{"compound": "Sn6Ge9Si", "space_group": "Cm", "system": "neutral Sn interstitial, 32-atom cell", "method": "DFT-r2SCAN", "largest shift of a host atom [Å]": 2.622}
{"compound": "tetragonal Y2Cu3InGa4 intermetallic", "space_group": "P-4m2", "system": "neutral Cu self-interstitial, 30 atoms per supercell", "method": "DFT-r2SCAN", "largest shift of a host atom [Å]": 0.723}
{"compound": "monoclinic sodium iron oxide (Na4FeO3)", "space_group": "Cc", "system": "neutral H interstitial, 48 atoms per supercell", "method": "DFT-PBEsol", "largest shift of a host atom [Å]": 0.623}
{"compound": "monoclinic indium aluminum antimonide (In5Al3Sb8)", "space_group": "Cm", "system": "neutral Al self-interstitial, 48 atoms per supercell", "method": "DFT-r2SCAN", "largest shift of a host atom [Å]": 0.324}
{"compound": "orthorhombic barium cadmium telluride (Ba2CdTe3)", "space_group": "Pnma", "system": "neutral Te monovacancy (site 3 of 3), 48 atoms per supercell", "method": "DFT-r2SCAN", "largest shift of a host atom [Å]": 0.997}
{"compound": "monoclinic nickel niobium sulfide (NiNb2S6)", "space_group": "C2/m", "system": "neutral S self-interstitial, 27 atoms per supercell", "method": "r²SCAN+rVV10", "largest shift of a host atom [Å]": 0.159}
{"compound": "tetragonal titanium iridium oxide (Ti3IrO)", "space_group": "I4/mcm", "system": "neutral H interstitial, 30 atoms per supercell", "method": "DFT-r2SCAN", "largest shift of a host atom [Å]": 0.181}
{"compound": "orthorhombic nickel bismuth oxide (NiBi2O6)", "space_group": "Pnnm", "system": "neutral Bi self-interstitial, 36 atoms per supercell", "method": "DFT-r2SCAN", "largest shift of a host atom [Å]": 0.963}
{"compound": "Ta2IrGa3", "space_group": "P63/mmc", "system": "neutral Ga vacancy, 36-atom cell", "method": "DFT-r2SCAN", "largest shift of a host atom [Å]": 0.324}
{"compound": "tetragonal Fe2Ni9Cu intermetallic", "space_group": "P4/mmm", "system": "neutral H interstitial, 48 atoms per supercell", "method": "DFT-PBEsol", "largest shift of a host atom [Å]": 0.046}
{"compound": "orthorhombic Ga2Na2GeS6", "space_group": "Fdd2", "system": "neutral Na self-interstitial, 44 atoms per supercell", "method": "DFT-HSE06", "largest shift of a host atom [Å]": 1.432}
{"compound": "La2Rh4InSn3", "space_group": "P-4m2", "system": "neutral Rh interstitial, 30-atom cell", "method": "DFT-PBEsol", "largest shift of a host atom [Å]": 2.040}
{"compound": "tetragonal CoAl2 intermetallic", "space_group": "P4/mmm", "system": "neutral Co self-interstitial, 24 atoms per supercell", "method": "DFT-r2SCAN", "largest shift of a host atom [Å]": 0.093}
{"compound": "monoclinic H4MnO2Br2", "space_group": "C2/m", "system": "neutral Mn self-interstitial, 36 atoms per supercell", "method": "DFT-PBEsol", "remark": "not the ground state", "largest shift of a host atom [Å]": 2.496}
{"compound": "rhombohedral palladium gold phosphide (Pd3AuP8)", "space_group": "R-3", "system": "neutral O interstitial, 24 atoms per supercell", "method": "DFT-r2SCAN", "largest shift of a host atom [Å]": 0.465}
{"compound": "hexagonal ZnHf4N2S", "space_group": "P-6m2", "system": "neutral N self-interstitial, 32 atoms per supercell", "method": "DFT-r2SCAN", "largest shift of a host atom [Å]": 0.220}